When the (101) surface of CuO [P42/mmc] (7.7 Å film) is calculated with RPBE (remark: doubtful: it includes the strain energy of another functional's geometry), the surface energy is 0.73 J/m².
We ran PET-OMat-S (machine-learned potential) on the (10-10) surface of hcp Ru (slab thickness = 9.4 Å) and found that its surface energy is 2.84 J/m².
When the (1 0 0) surface of cobalt nickel silicide CoNiSi [Pnma, No. 62] (slab thickness = 9.8 Å) is calculated with DFT (PBEsol), the surface energy is 2.59 J/m².
When the (110) surface of zinc-blende GaAs [F-43m] (4.0 Å film) is calculated with DFT (PBEsol), the surface energy is 0.56 J/m². Measurements on it find a surface energy of 0.73 J/m² (single crystal, (110) face, indentation bend fracture).
We ran DFT (PBEsol) on the (001) surface of Li2AgSn2 [I41/amd] (9.9 Å film) and found that its surface energy is 1.09 J/m².
We ran SevenNet-l3i5+D3(BJ) (machine-learned potential) on the (101) surface of Hf2N2O [I4/mmm] (7.4 Å film) and found that its surface energy is 1.10 J/m².
We ran MACE-MPA-0 (machine-learned potential) on the (11-20) surface of Li2Ag [R3m] (4.4 Å film) and found that its surface energy is 0.57 J/m².
We ran PET-OMAD-S (machine-learned potential) on the (1 1 0) surface of MoGeSi [I4mm, No. 107] (slab thickness = 11.5 Å) and found that its surface energy is 1.86 J/m².
When the (0 0 1) surface of CsGaS2-mC16 (slab thickness = 11.0 Å) is calculated with rSCAN (remark: doubtful: it includes the strain energy of another functional's geometry), the surface energy is 0.43 J/m².
We ran DFT (PBEsol) on the (0 1 0) surface of Zr3CN2 [Immm, No. 71] (slab thickness = 9.3 Å) (remark: doubtful: it includes the strain energy of another functional's geometry) and found that its surface energy is 1.64 J/m².
We ran revPBE on the (11-20) surface of tungsten phosphide WP [P-6m2, No. 187] (slab thickness = 8.0 Å) (remark: doubtful: it includes the strain energy of another functional's geometry) and found that its surface energy is 2.29 J/m².
When the (1 0 0) surface of lithium copper oxide LiCuO [I4/mmm, No. 139] (slab thickness = 8.5 Å) is calculated with DFT (PBEsol) (remark: doubtful: it includes the strain energy of another functional's geometry), the surface energy is 2.47 J/m².
When the (1 0 0) surface of lithium iron nickel oxide Li2FeNiO4 [I-4m2, No. 119] (slab thickness = 5.9 Å) is calculated with DFT (LDA), the surface energy is 0.83 J/m².
When the (1 1 1) surface of L12 TiPt3 (slab thickness = 6.8 Å) is calculated with DFT (PBEsol), the surface energy is 2.13 J/m².
We ran DFT (PBEsol) on the (10-10) surface of ScInAl2O6 [P-3m1] (11.2 Å film) and found that its surface energy is 1.15 J/m².
When the (100) surface of HfZrO4 [I-4m2] (6.0 Å film) is calculated with DFT (PBE), the surface energy is 0.93 J/m².
We ran BLYP on the (110) surface of Fe3Si [Fm-3m] (7.8 Å film) (remark: doubtful: it includes the strain energy of another functional's geometry) and found that its surface energy is 1.59 J/m².
When the (0 0 1) surface of Au-Bi compound Au3Bi [Pmmn, No. 59] (slab thickness = 12.3 Å) is calculated with PBE+D4 (remark: doubtful: it includes the strain energy of another functional's geometry), the surface energy is 0.80 J/m².
We ran PET-OMat-S (machine-learned potential) on the (11-20) surface of KO3Br [R3m, No. 160] (slab thickness = 9.1 Å) and found that its surface energy is 0.11 J/m².
When the (0001) surface of W-Sn compound WSn2 [P6222, No. 180] (slab thickness = 10.0 Å) is calculated with PET-OMAD-S (machine-learned potential), the surface energy is 0.84 J/m².
When the (11-20) surface of CsInO2 [P63/mmc] (8.5 Å film) is calculated with DFT (PBEsol), the surface energy is 0.47 J/m².
We ran DFT (PBE) on the (0 1 0) surface of ordered Ge0.5Sn0.5O2 [Cmmm, No. 65] (slab thickness = 10.0 Å) and found that its surface energy is 1.01 J/m².
When the (1 0 0) surface of Sc-Pb compound Sc3Pb [I4/mmm, No. 139] (slab thickness = 4.3 Å) is calculated with DFT (PBE) (remark: doubtful: it includes the strain energy of another functional's geometry), the surface energy is 1.05 J/m².
When the (11-20) surface of Al2PAs [R3m] (7.9 Å film) is calculated with DFT (PBEsol), the surface energy is 0.87 J/m².
We ran optB88-vdW on the (010) surface of MgSb2 [P21/m] (6.0 Å film) (remark: doubtful: it includes the strain energy of another functional's geometry) and found that its surface energy is 0.55 J/m².
When the (0 0 1) surface of pyrite-type ZnS2 (slab thickness = 6.0 Å) is calculated with PW91, the surface energy is 0.24 J/m².
We ran PET-OMat-S (machine-learned potential) on the (10-10) surface of ordered SrS0.25Se0.75 [R-3m, No. 166] (slab thickness = 5.0 Å) and found that its surface energy is 0.67 J/m².
We ran DFT (PBE) on the (1 1 0) surface of Nb-Ru-Al compound NbRu2Al [P4/mmm, No. 123] (slab thickness = 6.6 Å) and found that its surface energy is 2.29 J/m².
When the (11-20) surface of potassium yttrium sulfide KYS2 [R-3m, No. 166] (slab thickness = 8.1 Å) is calculated with DFT (PBE), the surface energy is 0.62 J/m².
We ran SevenNet-l3i5 (machine-learned potential) on the (100) surface of Pb3SSeTe [I4mm] (6.5 Å film) and found that its surface energy is 0.35 J/m².
We ran DFT (PBE) on the (1 1 0) surface of titanium tantalum silicide TiTaSi4 [F222, No. 22] (slab thickness = 4.2 Å) and found that its surface energy is 1.92 J/m².
We ran DFT (r2SCAN) on the (1 0 0) surface of Ti3CN2 [C2/m, No. 12] (slab thickness = 9.0 Å) and found that its surface energy is 3.53 J/m².